α-cristobalite SiO2(101) with a single-silanol density of 4.9 nm⁻², band of the rock of CH2 bonded to C and N (mixed with the rock of CH3 bonded to C; the highest in wavenumber of 3 such; 2 modes per cell) at the reacting site after the step O-H* + Hf(NEt2)4 → O-Hf(NEt2)3* + HNEt2, 1.6 nm² supercell; r2SCAN+rVV10 (remark: not checked against measurements; the product may have lower forms); IR intensity per cell with the field normal to the surface: 11 km/mol